DFT results

compound	space group	system	functional	E$_g$ (r2SCAN+U starting point of G0W0) [eV]
tetragonal Cr$_2$CuO$_4$	I4$_1$/amd	start: r²SCAN+U	DFT (r²SCAN+U)	0.79